DFT results

r²SCAN predicts that Ta on Si(001) has a specific interface energy γi of -0.196 J/m². TASK gives Be1 O10 Si2 Zn4 (space group P2_1, #4) a calculated Eg,dir^TASK − Eg,fund^TASK of 0.59 eV. r2SCAN+rVV10 predicts that R-3m LiPb(11-20) on top of Fm-3m LiF(100), coincidence cell 2 has a minimum distance across the interface d_min of 1.88 Å and an interfacial dipole of 1.08 eV. r²SCAN gives amorphous Al2O3 covered by Ag (remark: a learned potential made the glass; this method failed a lab check: effective work function on HfO₂) an EWF of 4.10 eV. r2SCAN+rVV10 predicts that P2_1/m MoTe2(001) on top of P-3m1 MgI2(0001) has a minimum distance across the interface d_min of 4.00 Å and an interfacial dipole of 0.165 eV. r2SCAN+rVV10 gives Fm-3m Ar(100) on top of R-3m B6O(01-12) an ideal work of separation (W_sep) of 0.129 J/m², a minimum distance across the interface d_min of 3.55 Å and an interfacial dipole of -0.100 eV. r2SCAN+rVV10 predicts that Pbcn BiVO4(010) on P63mc ZnO(10-10) has an ideal work of separation (W_sep) of 0.946 J/m², a minimum distance across the interface d_min of 2.05 Å and an interfacial dipole of 0.399 eV. r2SCAN+rVV10 with HSE06 band edges predicts that a P6/mmm ScB2(10-11) contact on F-43m ZnS(110) (remark: this method failed a lab check: a barrier's change between two metals on one substrate) has an n-type Schottky barrier height of 1.22 eV and a p-type Schottky barrier height of 2.19 eV. r2SCAN+rVV10 with HSE06 band edges predicts that the Pm-3m SrTiO3(100)/R-3 La4Ti3O12(10-14) heterojunction has a valence band offset (SrTiO3 relative to La4Ti3O12) of 0.0614 eV and a conduction band offset (SrTiO3 relative to La4Ti3O12) of -1.10 eV. r2SCAN+rVV10 predicts that P6_3/mmc WSe2(0001) on top of P3_121 Te(10-10) has an ideal work of separation (W_sep) of 0.282 J/m², a minimum distance across the interface d_min of 3.49 Å and an interfacial dipole of -0.00950 eV. r2SCAN+rVV10 gives P63/mmc Co(0001) on P42/nmc ZrO2(101) (remark: this method failed a lab check: work of separation) an ideal work of separation (W_sep) of 1.37 J/m². r2SCAN+rVV10 with HSE06 band edges predicts that the Fm-3m K2Te(111)/R-3m Ba3As2O8(0001) heterojunction has a valence band offset (K2Te relative to Ba3As2O8) of 2.94 eV and a conduction band offset (K2Te relative to Ba3As2O8) of -0.553 eV. r2SCAN+rVV10 predicts that Im-3m W(111) on Pnma Ni2Ge(101) has an ideal work of separation (W_sep) of 4.62 J/m², a minimum distance across the interface d_min of 2.44 Å and a contact potential across the interface of -0.527 eV. r2SCAN+rVV10 predicts that F-43m ZnSe(110) on top of P-3m1 Ba3MgNb2O9(11-20) has an ideal work of separation (W_sep) of 0.874 J/m², a minimum distance across the interface d_min of 1.98 Å and an interfacial dipole of 1.33 eV. r²SCAN gives B2 Mo1 Ti2 (space group P4/mbm, #127) a bulk modulus B of 228 GPa. r2SCAN+rVV10 with HSE06 band edges predicts that the P4/nmm CaHI(001)/P6_3/mmc BN(0001) heterojunction has a valence band offset (CaHI relative to BN) of 0.188 eV and a conduction band offset (CaHI relative to BN) of -1.42 eV.